CdI2-type ZrTe2, rhenium at the zirconium position (ReZr), 1 out of 9
functional: PET-OMat-S (machine-learned potential)
remark: doubtful: it includes the strain energy of another functional's geometry
energy of substitution: 3.78 eV

fergusonite LuNbO4 in C2/c, Er substituting for Lu, 1 in 4
functional: MS-B86bl
remark: doubtful: it includes the strain energy of another functional's geometry
energy of substitution: -0.23 eV

vanadium nickel silicide (V3Ni4Si4) in Immm, gallium at the silicon position (Ga_{Si}) (8-fold site), 1 out of 12
functional: GGA-PBEsol
energy of substitution: 0.96 eV

Mg2Cd4SSe5 in Pm, antimony at the selenium position (SbSe) (site 1 of 5), 1 out of 10
functional: DFT-LDA
remark: doubtful
energy of substitution: 2.75 eV

La6RuIr2Rh intermetallic in R3, hafnium at the lanthanum position (HfLa) (site 2 of 2), 1 out of 18
functional: optB88-vdW
remark: doubtful: it includes the strain energy of another functional's geometry
energy of substitution: 0.14 eV

CaIrInGa2Al in Pmma, strontium at the calcium position (SrCa), 1 out of 4
functional: PET-OMAD-S (machine-learned potential)
energy of substitution: 0.12 eV

Zr3SnN in Cmcm, C substituting for N, 1 in 6
functional: HSE
energy of substitution: 1.42 eV

SnGe2Te3 in Cm, gallium at the germanium position (GaGe) (site 4 of 4), 1 out of 12
functional: HSE
remark: doubtful: it includes the strain energy of another functional's geometry
energy of substitution: -0.21 eV

Ta3Ni intermetallic in Pm-3n, gold at the nickel position (AuNi), 1 out of 8
functional: BLYP
remark: doubtful: it includes the strain energy of another functional's geometry
energy of substitution: 0.45 eV

BaHOI in Pnma, yttrium at the barium position (YBa), 1 out of 8
functional: HSE
remark: doubtful: it includes the strain energy of another functional's geometry
energy of substitution: 1.71 eV

rubidium copper hafnium telluride (Rb2Cu2HfTe4) in C222, antimony at the tellurium position (SbTe), 1 out of 16
functional: r²SCAN
energy of substitution: 1.69 eV

magnesium boride (MgB7) in Imma, barium at the magnesium position (BaMg) (12-fold site), 1 out of 4
functional: HSE
remark: doubtful: it includes the strain energy of another functional's geometry
energy of substitution: 7.83 eV

Ca2GaAl intermetallic in Cmcm, indium at the gallium position (InGa), 1 out of 8
functional: MACE-MPA-0 (machine-learned potential)
energy of substitution: 0.27 eV

Mo2S3Se in R3m, arsenic at the selenium position (AsSe) (site 1 of 2), 1 out of 6
functional: r²SCAN
remark: doubtful: it includes the strain energy of another functional's geometry
energy of substitution: 1.58 eV

Pt2S2SeTe in P3m1, As substituting for Te (site 2 of 2), 1 in 6
functional: rVV10
energy of substitution: -0.18 eV

Hf2TaS4Se2 in P-3m1, Sb substituting for S (site 2 of 2), 1 in 16
functional: rVV10
energy of substitution: 3.14 eV